According to LDA, Zr3Mo3GaSn (R3) (+2.25% uniaxial strain along [1-100], other dimensions held) has a theoretical energy band gap of 0.00 eV.
According to PBE+D3(BJ), GaIn3S6 (No. 146) has a theoretical energy band gap of 0.43 eV.
At the HSE06@PBE level, SnPbCsBr5 (No. 69) shows a theoretical energy band gap of 3.36 eV.
At the HSE06@PBE level, Al3InO6 (No. 146) shows a theoretical energy band gap of 5.42 eV.
At the HSE06@PBE level, KRbTe3 (No. 36) shows a theoretical energy band gap of 1.08 eV.
At the PBE+D3(BJ) level, Ga4TeSe3 (No. 156) (-0.75% uniaxial strain along [1-100]) shows a theoretical energy band gap of 0.52 eV.
According to HSE06@PBE, GeO2 (No. 194) has a theoretical energy band gap of 4.86 eV. In experiments on GeO2 (rutile, P42/mnm), the band gap is 4.68 eV.
According to r²SCAN, VTiO4 (No. 119) has a theoretical energy band gap of 0.00 eV.
At the HSEsol level, tetragonal SiS2 (on the lattice of GeS2) shows a theoretical energy band gap of 4.24 eV.
At the PBEsol level, CuRu2 (No. 225) shows a theoretical energy band gap of 0.00 eV.
According to HSE06, LiCs3Ge4 (No. 62) has a theoretical energy band gap of 1.61 eV.
According to PBE, PdNi3Si4 (Pm) (+1% biaxial strain in the (001) plane) has a theoretical energy band gap of 0.00 eV.